Relaxed structures from a DFT study of S on N's site in GaN (P63mc)

They can include metastable forms, forms that only their symmetry keeps from distorting, and reference structures, such as a clean host or a free molecule. Many lattices were held, and may come from another functional. Learned potentials proposed many of the starting structures, and made any amorphous part.

A supercell with the defect (36 Ga, 35 N and 1 S atoms, charge +1), relaxed in r2SCAN:
72
Lattice="-7.9599 2.7574 5.1846 7.9599 -2.7574 5.1846 4.7759 8.2721 5.1846" pbc="T T T"
N 0.006 1.831 1.963
Ga -1.589 0.923 2.587
Ga 1.599 0.917 2.588
N 6.392 -1.823 4.542
N 4.783 0.926 4.549
N -1.614 0.963 4.544
N 1.627 0.955 4.543
N -3.189 3.693 4.543
N 0.017 3.656 4.543
N 3.167 3.689 4.541
Ga 4.768 4.572 5.13
Ga 3.156 7.367 5.129
Ga 4.826 -0.909 5.19
Ga 0.011 1.83 5.189
Ga 6.376 1.829 5.192
Ga -3.204 1.878 5.19
Ga 3.213 1.875 5.188
Ga -1.565 4.547 5.186
Ga 1.585 4.595 5.197
N 4.782 -0.916 7.138
N -3.184 1.846 7.138
N 0.005 1.838 7.135
N 3.189 1.841 7.136
N 6.372 1.832 7.141
N -4.774 4.593 7.138
N -1.585 4.586 7.136
N 1.594 4.598 7.148
N 4.774 4.561 7.082
N 7.946 4.598 7.146
N -0.005 7.354 7.138
N 3.152 7.371 7.082
N 6.398 7.367 7.081
Ga 4.775 6.435 7.449
Ga 1.597 0.947 7.79
Ga 4.778 0.922 7.777
Ga 7.961 0.913 7.779
Ga -1.588 0.951 7.791
Ga -3.181 3.683 7.783
Ga 0.005 3.674 7.784
Ga 3.184 3.676 7.772
Ga 6.362 3.667 7.772
Ga 9.521 3.664 7.798
Ga -4.803 6.423 7.791
Ga -1.572 6.414 7.791
Ga 1.588 6.436 7.769
Ga 7.966 6.438 7.77
Ga 0.028 9.18 7.796
N 1.585 0.922 9.725
N 3.156 3.638 9.728
N 6.391 3.628 9.729
N 0.005 3.674 9.734
N 9.531 3.669 9.733
N -1.6 6.418 9.727
N 1.536 6.437 9.728
S 4.777 6.435 9.709
N 8.02 6.433 9.727
N -3.188 9.191 9.72
N 0.012 9.184 9.733
Ga -1.576 10.119 10.314
Ga 0.011 1.842 10.381
Ga 3.164 1.807 10.376
Ga 1.585 4.596 10.374
Ga 7.955 4.594 10.378
Ga -0.051 7.353 10.38
Ga 4.775 4.32 10.468
Ga 2.943 7.489 10.469
Ga 6.612 7.484 10.47
N 1.588 4.597 12.32
N 4.775 4.565 12.366
N 3.153 7.368 12.37
N 6.395 7.365 12.368
Ga 4.775 6.434 12.942

A supercell with the defect (36 Ga, 35 N and 1 S atoms, charge +1), relaxed in HSE06:
72
Lattice="-7.9599 2.7574 5.1846 7.9599 -2.7574 5.1846 4.7759 8.2721 5.1846" pbc="T T T"
N 0.006 1.83 1.963
Ga -1.589 0.923 2.586
Ga 1.599 0.916 2.587
N 6.391 -1.823 4.542
N 4.783 0.926 4.549
N -1.615 0.961 4.546
N 1.627 0.954 4.545
N -3.19 3.692 4.544
N 0.016 3.656 4.545
N 3.168 3.688 4.541
Ga 4.768 4.572 5.128
Ga 3.155 7.367 5.128
Ga 4.826 -0.909 5.189
Ga 0.01 1.831 5.19
Ga 6.376 1.829 5.191
Ga -3.204 1.878 5.189
Ga 3.213 1.875 5.188
Ga -1.566 4.547 5.186
Ga 1.585 4.595 5.196
N 4.782 -0.916 7.139
N -3.184 1.846 7.139
N 0.005 1.838 7.136
N 3.189 1.842 7.137
N 6.372 1.832 7.142
N -4.775 4.593 7.139
N -1.585 4.586 7.137
N 1.595 4.598 7.149
N 4.774 4.563 7.082
N 7.945 4.599 7.146
N -0.005 7.354 7.139
N 3.154 7.37 7.082
N 6.397 7.367 7.081
Ga 4.775 6.434 7.444
Ga 1.597 0.946 7.79
Ga 4.779 0.922 7.776
Ga 7.961 0.913 7.778
Ga -1.589 0.951 7.791
Ga -3.181 3.683 7.782
Ga 0.005 3.674 7.784
Ga 3.184 3.676 7.771
Ga 6.362 3.667 7.772
Ga 9.521 3.664 7.797
Ga -4.803 6.422 7.791
Ga -1.572 6.413 7.791
Ga 1.589 6.436 7.768
Ga 7.966 6.438 7.769
Ga 0.028 9.18 7.795
N 1.585 0.922 9.725
N 3.158 3.638 9.73
N 6.389 3.628 9.731
N 0.005 3.674 9.735
N 9.531 3.67 9.733
N -1.6 6.418 9.727
N 1.537 6.439 9.73
S 4.777 6.435 9.709
N 8.018 6.435 9.729
N -3.188 9.191 9.721
N 0.011 9.185 9.733
Ga -1.576 10.119 10.312
Ga 0.011 1.842 10.38
Ga 3.163 1.807 10.374
Ga 1.585 4.596 10.375
Ga 7.955 4.594 10.378
Ga -0.051 7.353 10.378
Ga 4.775 4.318 10.469
Ga 2.942 7.49 10.47
Ga 6.613 7.486 10.47
N 1.588 4.597 12.322
N 4.774 4.565 12.366
N 3.153 7.368 12.369
N 6.395 7.366 12.367
Ga 4.774 6.434 12.941

A supercell with the defect (36 Ga, 35 N and 1 S atoms, charge +1), relaxed in PBEsol:
72
Lattice="-7.9599 2.7574 5.1846 7.9599 -2.7574 5.1846 4.7759 8.2721 5.1846" pbc="T T T"
N 0.006 1.831 1.963
Ga -1.589 0.923 2.587
Ga 1.599 0.917 2.588
N 6.391 -1.823 4.542
N 4.783 0.926 4.549
N -1.614 0.963 4.544
N 1.627 0.956 4.543
N -3.19 3.693 4.543
N 0.017 3.655 4.544
N 3.167 3.689 4.541
Ga 4.767 4.573 5.129
Ga 3.155 7.367 5.128
Ga 4.825 -0.909 5.19
Ga 0.01 1.83 5.191
Ga 6.376 1.829 5.192
Ga -3.204 1.878 5.19
Ga 3.213 1.875 5.189
Ga -1.566 4.547 5.187
Ga 1.584 4.594 5.197
N 4.782 -0.916 7.138
N -3.184 1.846 7.138
N 0.005 1.838 7.135
N 3.19 1.842 7.136
N 6.372 1.832 7.141
N -4.774 4.593 7.138
N -1.585 4.586 7.136
N 1.594 4.597 7.148
N 4.774 4.561 7.082
N 7.946 4.598 7.146
N -0.005 7.354 7.138
N 3.153 7.371 7.082
N 6.398 7.368 7.081
Ga 4.776 6.435 7.449
Ga 1.598 0.947 7.791
Ga 4.779 0.923 7.777
Ga 7.961 0.913 7.779
Ga -1.589 0.951 7.792
Ga -3.18 3.683 7.783
Ga 0.005 3.674 7.785
Ga 3.184 3.677 7.772
Ga 6.362 3.667 7.772
Ga 9.521 3.664 7.798
Ga -4.802 6.423 7.791
Ga -1.571 6.414 7.791
Ga 1.589 6.436 7.769
Ga 7.966 6.438 7.77
Ga 0.029 9.18 7.795
N 1.585 0.922 9.725
N 3.156 3.638 9.728
N 6.391 3.628 9.729
N 0.005 3.674 9.734
N 9.531 3.669 9.733
N -1.6 6.418 9.727
N 1.536 6.437 9.728
S 4.777 6.435 9.71
N 8.02 6.433 9.727
N -3.188 9.192 9.718
N 0.012 9.184 9.733
Ga -1.577 10.119 10.313
Ga 0.011 1.842 10.381
Ga 3.163 1.807 10.376
Ga 1.585 4.596 10.375
Ga 7.954 4.594 10.378
Ga -0.051 7.352 10.38
Ga 4.775 4.318 10.468
Ga 2.942 7.489 10.47
Ga 6.613 7.485 10.47
N 1.588 4.597 12.321
N 4.775 4.565 12.366
N 3.153 7.368 12.37
N 6.395 7.366 12.368
Ga 4.775 6.434 12.939

A supercell with the defect (36 Ga, 35 N and 1 S atoms, charge +1), relaxed in RPBE:
72
Lattice="-7.9599 2.7574 5.1846 7.9599 -2.7574 5.1846 4.7759 8.2721 5.1846" pbc="T T T"
N 0.006 1.831 1.963
Ga -1.588 0.922 2.587
Ga 1.599 0.916 2.588
N 6.392 -1.823 4.542
N 4.782 0.926 4.548
N -1.613 0.963 4.543
N 1.626 0.956 4.542
N -3.19 3.695 4.542
N 0.017 3.655 4.543
N 3.166 3.689 4.541
Ga 4.767 4.573 5.129
Ga 3.155 7.366 5.128
Ga 4.826 -0.909 5.19
Ga 0.011 1.829 5.19
Ga 6.376 1.828 5.193
Ga -3.204 1.879 5.19
Ga 3.213 1.875 5.189
Ga -1.565 4.547 5.186
Ga 1.584 4.595 5.198
N 4.782 -0.916 7.138
N -3.183 1.846 7.138
N 0.005 1.837 7.135
N 3.189 1.842 7.136
N 6.372 1.832 7.141
N -4.774 4.594 7.138
N -1.585 4.586 7.136
N 1.594 4.597 7.149
N 4.774 4.56 7.083
N 7.946 4.598 7.146
N -0.005 7.354 7.138
N 3.151 7.372 7.083
N 6.4 7.368 7.082
Ga 4.776 6.435 7.449
Ga 1.597 0.947 7.79
Ga 4.779 0.923 7.776
Ga 7.961 0.913 7.779
Ga -1.588 0.951 7.791
Ga -3.181 3.683 7.783
Ga 0.005 3.674 7.785
Ga 3.184 3.677 7.772
Ga 6.362 3.668 7.772
Ga 9.521 3.663 7.798
Ga -4.803 6.423 7.791
Ga -1.571 6.413 7.791
Ga 1.589 6.436 7.769
Ga 7.966 6.438 7.77
Ga 0.029 9.179 7.795
N 1.584 0.922 9.725
N 3.154 3.64 9.727
N 6.392 3.629 9.728
N 0.005 3.674 9.734
N 9.53 3.669 9.734
N -1.6 6.417 9.727
N 1.536 6.436 9.727
S 4.777 6.435 9.71
N 8.02 6.431 9.726
N -3.188 9.191 9.719
N 0.013 9.184 9.734
Ga -1.576 10.118 10.312
Ga 0.011 1.842 10.382
Ga 3.163 1.807 10.376
Ga 1.585 4.596 10.375
Ga 7.954 4.594 10.379
Ga -0.051 7.352 10.38
Ga 4.775 4.319 10.468
Ga 2.943 7.489 10.47
Ga 6.612 7.484 10.47
N 1.588 4.597 12.32
N 4.775 4.567 12.368
N 3.154 7.367 12.371
N 6.394 7.365 12.369
Ga 4.775 6.434 12.939
